formula; system; functional; remark; result
amorphous In-Ga oxide (In:Ga = 1:2); "O atom (bonded to 2 In and 2 Ga; 3.62 Å from the defect) at interstitial H (charge -1; as a hydroxyl; nearest metals Ga at 2.4 Å, Ga at 2.4 Å, Ga at 2.5 Å, Ga at 2.7 Å and In at 2.9 Å)"; HSE06 on r2SCAN geometries; "such values missed their lab check; a learned potential made the glass; metals trap two of the electrons, and in HSE06 such forms are almost never as stable as charge +1; includes a lasting rearrangement of the glass"; ¹⁷O quadrupolar coupling constant C_Q -3.18 MHz
amorphous Ga-Zn oxide (Ga:Zn = 1:2); "O atom (bonded to 1 Ga and 2 Zn; 3.23 Å from the defect) at interstitial H (charge +1; as a hydroxyl; nearest metals Zn at 2.5 Å, Ga at 2.5 Å, Zn at 2.6 Å, Zn at 2.9 Å and Zn at 3.1 Å)"; LAK on r2SCAN geometries; "such values missed their lab check; a learned potential made the glass"; ¹⁷O quadrupolar coupling constant C_Q 3.05 MHz
amorphous gallium-zinc oxide (2:1 Ga:Zn); O atom (bonded to 3 Ga at 1.86 to 1.94 Å), quenched sample no. 3, free of defects; r2SCAN; "such values missed their lab check; a learned potential made the glass"; "¹⁷O quadrupolar coupling constant C_Q 6.40 MHz; electric field gradient asymmetry parameter 0.21"
amorphous InGaZnO4; "O atom (bonded to 1 Ga and 2 Zn; 3.17 Å from the defect) at an O vacancy with one H 2.2 Å away (charge -1; as H on metal; the missing O was bonded to 1 In, 1 Ga and 1 Zn; the metals nearest to the vacant site are In at 1.6 Å, Ga at 1.7 Å, Zn at 2.5 Å, Zn at 2.7 Å and Ga at 3.7 Å)"; HSE06 on r2SCAN geometries; "such values missed their lab check; a learned potential made the glass; metals trap two of the electrons, and in HSE06 such forms are almost never as stable as charge +1"; ¹⁷O quadrupolar coupling constant C_Q 4.39 MHz
amorphous indium-gallium oxide (1:1 In:Ga); "O atom (bonded to 3 In and 1 Ga; to 3 In without the defect; 3.03 Å from the defect) at an O vacancy holding one H (charge +1; as H on metal; the missing O was bonded to 3 In and 1 Ga; nearest metals In at 2.5 Å, In at 2.5 Å, In at 2.7 Å, Ga at 2.7 Å and In at 3.0 Å)"; r2SCAN; "such values missed their lab check; a learned potential made the glass; includes a lasting rearrangement of the glass"; "¹⁷O quadrupolar coupling constant C_Q 3.23 MHz; electric field gradient asymmetry parameter 0.42"
amorphous indium-gallium oxide (1:5 In:Ga); "O atom (bonded to 2 In and 1 Ga; 3.27 Å from the defect) at an O vacancy holding two H (charge +2; as one H on metal and a hydroxyl; the missing O was bonded to 1 In and 2 Ga; nearest metals Ga at 1.8 Å, Ga at 1.9 Å, In at 2.3 Å, Ga at 3.1 Å and Ga at 3.3 Å)"; r2SCAN; "such values missed their lab check; a learned potential made the glass"; "¹⁷O quadrupolar coupling constant C_Q 6.20 MHz; electric field gradient asymmetry parameter 0.35"
amorphous InGaZnO_x (In/Ga/Zn molar ratio 1/4/1); "O atom (bonded to 1 In and 2 Ga; 3.18 Å from the defect) at interstitial H (charge -1; as a hydroxyl; nearest metals Ga at 2.3 Å, Zn at 2.6 Å, Ga at 2.6 Å, In at 2.8 Å and Zn at 2.9 Å)"; LAK on r2SCAN geometries; "such values missed their lab check; a learned potential made the glass; metals trap two of the electrons, and in HSE06 such forms are almost never as stable as charge +1; includes a lasting rearrangement of the glass"; ¹⁷O quadrupolar coupling constant C_Q 4.49 MHz
amorphous indium-zinc oxide (2:1 In:Zn); "O atom (bonded to 2 In and 1 Zn; 3.32 Å from the defect) at an O vacancy with one H 2.7 Å away (charge -1; as H on metal; the missing O was bonded to 3 In and 1 Zn; the metals nearest to the vacant site are In at 1.5 Å, In at 2.1 Å, Zn at 2.2 Å, In at 2.4 Å and In at 3.7 Å)"; HSE06 on r2SCAN geometries; "such values missed their lab check; a learned potential made the glass; it may ionize in a larger cell; metals trap two of the electrons, and in HSE06 such forms are almost never as stable as charge +1"; ¹⁷O quadrupolar coupling constant C_Q 5.41 MHz